Simulation summary

Q: What does r2SCAN-D4/SMD//B3LYP-D4 give for the reaction of HF with SiH₂(SiH₃)₂ in water to give SiHF(SiH₃)₂ and H₂ (1 M in pure H2O, no dissociation, no explicit solvent waters) (remark: checked against only a few measurements; the continuum hydrates HF too weakly)?
A: The ΔrG(25 °C) is -78.0 kJ/mol.

Q: What does HSE06-D3(BJ)//r2SCAN+rVV10 with a CCSD(T) cluster correction give for the etch step (*Si)3Si(CH3) + HF(g) → (*Si)3SiF + CH4(g) (HF replacing CH3) on (111)-oriented Si with 100% of its top-layer atoms carrying one CH₃ apiece (A_cell = 1.15 nm²) (remark: not checked against measurements)?
A: The E_ads of the reactant (negative if bound) is -0.11 eV, the reaction energy from separated reactants to separated products is -1.34 eV, the reaction energy ΔEr (free reactants to adsorbed products, desorption excluded) is -1.46 eV and the energy required to desorb the volatile reaction product is 0.12 eV.

Task: estimate the PBEsol ΔSCF on r2SCAN+rVV10 geometries result for a surface Al atom (bonded to 6 Ni and 4 Al, and to Cl of the adsorbate; 0.1 Å above the adsorbate-free surface's top heavy atom; one of 3 alike) beside reacted GeCl4 (split into Cl3Ge (on Al and Ni) and Cl (on Al and Ni)) on clean (110)-oriented NiAl surface (coverage 1.08 × 10¹⁴ cm⁻²) (remark: its lab check passed, but had no case like this; other products may be lower).
Answer: Al 2p3/2 binding energy shift relative to the substrate peak 0.40 eV

Q: What does harmonic transition-state theory on RPBE//rev-vdW-DF2 give for the reaction Mo(N(CH3)2)4* → Mo(CH3NCH2)(N(CH3)2)3* + H* on Mo(110) precovered with 4.6 NH per nm² (slab cell with a surface area of 1.75 nm²) (remark: may be too fast, as any rise to the separated fragments isn't counted)?
A: The log10 of the reactive uptake coefficient at 300 °C, excluding site blocking by the layer is -16.3.